{"compound": "TaNb4TiC3", "space_group": "Cm", "method": "SevenNet-0 (machine-learned potential)", "average volume per atom [Å³/atom]": 14.1}
{"compound": "Xe", "space_group": "Im-3m", "system": "at 2 GPa", "method": "r²SCAN", "average electron effective mass [m_e]": 0.34}
{"compound": "Ni2CoCuSn4", "space_group": "P-3m1", "method": "MACE-MPA-0 (machine-learned potential)", "average volume per atom [Å³/atom]": 17.8}
{"compound": "PbO2", "space_group": "Pnma", "system": "+0.75% biaxial strain in the (010) plane", "method": "MACE-MPA-0 (machine-learned potential)", "strain energy [meV atom⁻¹]": 0.786, "average of the two in-plane principal stresses (tension taken as positive) [GPa]": 1.185}
{"compound": "karrooite (MgTi2O5)", "system": "+0.8% biaxial strain in the (010) plane", "method": "HSE", "calculated E_gap [eV]": 4.40, "measured": "unstrained MgTi2O5 (pseudobrookite, Cmcm): band gap = 3.4 eV"}
{"compound": "Mg3HgZn2S6", "space_group": "Cm", "method": "PET-OMAD-S (machine-learned potential)", "average volume per atom [Å³/atom]": 21.8}
{"compound": "Cs2ZnSi", "space_group": "Cmcm", "method": "HSE", "distance from cesium to the furthest atom in its first coordination sphere [Å]": 4.456}
{"compound": "CrIr7", "space_group": "Fm-3m", "system": "+3% biaxial strain in the (111) plane", "method": "LDA", "total magnetic moment per atom [μB per atom]": 0.14}
{"compound": "AgGaSeSO8", "space_group": "C2/m", "system": "C2/m order with 100% unlike pairs", "method": "GGA-PBEsol", "median ħω of optical transitions [eV]": 9.054, "ΔE relative to the Cm configuration [meV atom⁻¹]": -2.211}
{"compound": "CsRbPtCl4Br2", "space_group": "I-4m2", "method": "MS-PBEl", "directionally averaged hole effective mass (harmonic mean) [m_e]": 2.662}
{"compound": "Sc5Bi4Te", "space_group": "I4/mmm", "method": "SevenNet-0 (machine-learned potential)", "arithmetic mean of the Voigt and Reuss shear moduli [GPa]": 16.99, "Young's modulus (Voigt–Reuss–Hill average) [GPa]": 46.35, "second-order elastic constant C11 [GPa]": 73.74, "second-order elastic constant C12 [GPa]": 59.39, "second-order elastic constant C13 [GPa]": 35.80, "second-order elastic constant C33 [GPa]": 103.6}
{"compound": "Be2Hf", "space_group": "P6/mmm", "method": "LAK", "average volume per atom [Å³/atom]": 13.3}